{"formula": "CdRb2GeSe4", "sg": "C2", "xc": "PBEsol", "E_rel (reference: I-4 ordering, 100% unlike pairs) [meV atom⁻¹]": 39.77}
{"formula": "HfCaCl6", "sg": "R-3", "xc": "HSE06", "theoretical energy gap [eV]": 5.48}
{"formula": "Al5Ir2Co2Rh", "sg": "P4/mmm", "xc": "r²SCAN", "E_f [eV per atom]": -0.88}
{"formula": "TaCu2LiSeS3", "sg": "C2", "xc": "HSE06", "energy relative to the ordered Cm structure [meV atom⁻¹]": 1.185}
{"formula": "Cu3O2", "sg": "R-3m", "xc": "LDA", "average DOS within approximately ±0.2 eV of the Fermi level [states/eV per atom]": 0.856, "highest spin moment of any atom [Bohr magnetons]": 0.000}
{"formula": "Ge3S2Te4", "sg": "P3m1", "xc": "MACE-MPA-0 (machine-learned potential)", "remark": "doubtful: it includes the strain energy of another functional's geometry", "E_f [eV per atom]": 0.01}
{"formula": "TaK2Cl6", "sg": "Fm-3m", "xc": "LDA", "average DOS within approximately ±0.2 eV of the Fermi level [states/eV per atom]": 0.751}
{"formula": "CsRb2CdF5", "sg": "Immm", "xc": "HSE06", "theoretical lowest direct bandgap [eV]": 6.506, "median ħω of optical transitions [eV]": 16.19}
{"formula": "Ca2PbI6", "sg": "P-31m", "xc": "rev-vdW-DF2", "C33 [GPa]": 18.25, "C44 [GPa]": 5.77, "Poisson's ratio (Voigt–Reuss–Hill average)": 0.274}
{"formula": "Cu2Gd2S5", "sg": "P42/m", "xc": "PET-OMat-S (machine-learned potential)", "B0 [GPa]": 69}
{"formula": "NiAl3", "sg": "Pmmm", "case": "-2.4% biaxial strain in the (010) plane", "xc": "r2SCAN+rVV10", "average DOS within approximately ±0.2 eV of the Fermi level [states/eV per atom]": 0.399, "mean carrier speed at the Fermi energy [10⁵ m/s]": 7.375}
{"formula": "Pd4ZrHf3Ge4", "sg": "Pm", "xc": "HSE06", "average volume per atom [Å3/atom]": 16.8}